DFT results

monoclinic HfO2 (space group P21/c), C on O's site next to Lu on Hf's site, charge 0, spin 1/2, on the O site with 3 Hf at a mean 2.08 Å, about C1 symmetry, nucleus: O with 3 Hf at 2.04 to 2.13 Å, 2.72 Å from the atom with the most spin by DD-PBE0 on HSE06 geometries => isotropic ¹⁷O hyperfine coupling a -9.03 MHz, axial ¹⁷O hyperfine coupling b (A∥ = a + 2b) -4.26 MHz, net spin on the atom (in its Voronoi cell) 0.033 electrons
diamond cubic Si (space group Fd-3m), Al on Si's site next to Te on Si's site, charge 0, spin 1/2, about C3v symmetry, nucleus: Si with 4 Si at 2.36 Å, 4.49 Å from the atom with the most spin, mean of 3 alike by DD-PBE0 on HSE06 geometries (remark: the cell is far too small for this state) => net spin on the atom (in its Voronoi cell) 0.003 electrons
dissociation of adsorbed SiH3Cl into SiH3* and Cl* on Si-terminated TaSi2(10-12) bearing 7.9 CH3 per nm², 1.53 nm² cell by rev-vdW-DF2 (remark: the layer has a lower arrangement that the search missed; the barrier may be far too high, as the path may not begin at the reactant's lowest pose; the saddle has no imaginary mode on a rigid slab; the surface itself rearranges; further bonds break past the saddle) => Si-Cl distance in the transition state (breaking bond) 2.79 Å, net Bader charge on the adsorbate in the transition state -1.10 e, zero-point correction to the forward barrier -0.04 eV
unsupported (001) nanosheet comprising 6 cationic layers of antipolar Pbca-ZrO2, indexed on a 10.1 × 5.3 × 5.1 Å cell, bare, doped with 2 Al for Zr and 1 O vacancy per 53 Å² cell, dopants in the middle layers by r2SCAN+rVV10 (remark: not checked against measurements; the doped film is only metastable) => mean effective coordination number of Al 4.8, mean bond length of Al 1.875 Å, mean Bader charge of Al 2.50 e, shortest distance from Al to Al 4.00 Å, shortest distance from Al to O vacancy 2.23 Å, mean change in the bond vectors far from the dopants 0.15 Å
reaction Rh(Me-amd)(CO)2* → Rh(CO)2* + Me-amd* on Rh(111) precovered with 1.9 Me-amd per nm², 1.57 nm² cell, Me-amd: N,N'-dimethylacetamidinate by harmonic transition-state theory on rev-vdW-DF2 (remark: this method missed its lab check on clean surfaces' barriers; the saddle has no imaginary mode on a rigid slab; the saddle is mainly another motion than the bond's breaking; may be too fast, as any rise to the separated fragments isn't counted) => log10 of the forward rate constant in s⁻¹ (200 °C) 11.6, log10 of the forward rate constant in s⁻¹ (300 °C) 11.8, log10 of the forward rate constant in s⁻¹ (400 °C) 11.9, log10 of the reaction probability per collision from the gas (300 °C, if the layer doesn't block it) 0.0
NbP (space group I4_1md), substrate-free layer, 0.67 nm thick, parallel to the (100) plane, 4 atomic layers, with 2.6 H atoms/nm² adsorbed in an ordered layer on the top face, 300 K, current along [001] by RPBE on rescaled r2SCAN geometries (remark: not checked against measurements) => ballistic conductance per width (Fermi level shifted by -0.2 eV) 0.957 G₀/nm, ballistic conductance per width (Fermi level shifted by -0.1 eV) 1.76 G₀/nm, ballistic conductance per width (Fermi level shifted by +0.1 eV) 2.66 G₀/nm, ballistic conductance per width (Fermi level shifted by +0.2 eV) 1.77 G₀/nm
the aqueous cleavage of the Si-O bond of Si(CF3)(OH)2-OSiH3 (a cluster model of a low-k film or a silane's monolayer) by HF with H3O⁺, 3 further explicit waters, etchant at 1 mol/L, its parts already together, associative path by ωB97M-V/SMD//B3LYP-D4 (remark: this method missed its lab check; the change with temperature is unreliable) => Gibbs energy barrier at 80 °C (largest rise from the reactants or any minimum reached first) 48.9 kJ/mol, log10 of the Eyring rate per bond in s⁻¹ (80 °C, 1 mol/L of preassociated etchant) 5.6
clean Ir(111) surface, Cl atom (bonded to Nb) of intact adsorbed NbCl5, coverage 0.98 per nm² by RPBE ΔSCF on r2SCAN+rVV10 geometries (remark: not checked against measurements; a charge-transfer final state, so the main line may lie higher) => core-level Cl 2p3/2 binding-energy shift (relative to Cl bonded to Nb in gaseous NbCl5, a mean over 5 such atoms, after adding the adsorbate-free surface's work function) -2.63 eV
TaC (space group Fm-3m), one Br atom captured by the C monovacancy, Br next to 6 Ta and 12 C, including the vacancy's formation, Br taken from Br2 gas, removed C referred to the pure element by PBEsol on rescaled r2SCAN geometries (remark: not checked against measurements) => solution energy (without zero-point energy) 5.18 eV, solution energy (with zero-point energy from r2SCAN) 5.21 eV
a-InZnO (In:Zn = 5:1), In atom (bonded to 6 O; 2.95 Å from the defect) at interstitial H (charge -1; as a hydroxyl; nearest metals In at 2.6 Å, In at 2.6 Å, In at 2.7 Å, Zn at 2.9 Å and In at 2.9 Å) by HSE06 on r2SCAN geometries (remark: such values missed their lab check, which had only other elements; a learned potential made the glass; it may ionize in a larger cell; metals trap two of the electrons, and in HSE06 such forms are almost never as stable as charge +1; includes a lasting rearrangement of the glass) => quadrupole coupling C_Q of ¹¹⁵In -123 MHz
gaseous Fe(CO)4(PF3)⁻, doublet, anion of: tetracarbonyl(trifluorophosphine)iron by ωB97X-D3(BJ) (remark: the ion is at best metastable) => Hirshfeld charge on the Fe atom -0.19 e, least positive Hirshfeld charge on one carbonyl ligand -0.24 e, most positive Hirshfeld charge on one carbonyl ligand -0.13 e, Hirshfeld charge on the trifluorophosphine ligand -0.13 e, Hirshfeld spin population on the Fe atom 0.47, lowest Hirshfeld spin population on one carbonyl ligand 0.00
hydroxylated (0001) surface of α-Al2O3 with a bridging OH density of 15.3 nm⁻², reaction O-Co(C5H5)* + H2O → O-Co(OH)* + CpH (co-reactant's ligand exchange; following O-H* + CoCp2 → O-Co(C5H5)* + CpH; the grafted Co is bonded to one O and two OH of the surface), 1.37 nm² cell by ωB97M-V//r2SCAN+rVV10 (remark: r2SCAN+rVV10 missed its lab check on barriers; a higher saddle may lie on the way; the reference surface isn't in its lowest form; the reference surface relaxed to a lower form; the surface rearranged as it relaxed) => activation barrier (from the adsorbed state) 1.37 eV, transition-state energy (relative to the separated reactants) 0.73 eV, reverse barrier (from the adsorbed products) 0.27 eV, overall barrier (largest rise from any state to a later one, desorption included) 1.54 eV
zinc-blende ZnS (space group F-43m), Cr on Zn's site, net spin 4 μB at charge 0 and 5 μB at charge -1 by HSE (remark: such values missed their lab check) => relaxation energy (charge 0, from the geometry of charge -1) 0.28 eV, Huang Rhys factor (charge 0, from the geometry of charge -1) 13, effective phonon energy (charge 0, along the 0/-1 configuration coordinate) 18 meV, relaxation energy (charge -1, from the geometry of charge 0) 0.29 eV, Huang Rhys factor (charge -1, from the geometry of charge 0) 13, effective phonon energy (charge -1, along the 0/-1 configuration coordinate) 18 meV
Zn on Ti's site in amorphous Ti47N33O20, mean over sites by PBEsol on r2SCAN geometries (remark: not checked against measurements; a learned potential made the glass; some hops end in hardly any well; only 1 site gave a value; sites were chosen for an easy hop of the host's atom) => barrier to hop into a neighbouring Ti vacancy 0.22 eV, activation energy of the vacancy hop relative to Ti's own (barrier difference less binding) -1.01 eV
a-InGaO (In:Ga = 1:5), O atom (bonded to 3 Ga; 2.39 Å from the defect) at interstitial H (charge -1; as H on metal; nearest metals Ga at 1.6 Å, Ga at 1.9 Å, Ga at 2.6 Å, Ga at 2.9 Å and Ga at 3.0 Å) by r²SCAN (remark: not checked against measurements; a learned potential made the glass; usually not the lowest form at this charge; without the cell's charged background, about 0.2 eV higher per unit of positive charge; with the core hole its sign may differ) => initial-state O 1s binding-energy shift (relative to its element's mean in the defect-free film) 0.07 eV, initial-state O 1s binding-energy shift (relative to the same atom without the defect) -0.70 eV
interstitial Ge atom in organosilicate glass (SiCOH) with 25% CH2 bridges, charge +1, Fermi level at mid-gap, mean over cells' lowest sites by r²SCAN (remark: not checked against measurements; the glass is a bond-switching model) => solution energy (against bulk Ge) 3.41 eV, solution energy (against a free Ge atom) -0.46 eV